- HfAu3 (Pmmn): MACE-MPA-0 (a learned potential that was trained on PBE), at its own relaxed structure and not DFT's volume 18.3 A^3/atom
- spinel CuV2S4: vdW-DF-cx formation energy from the elements -0.84 eV per atom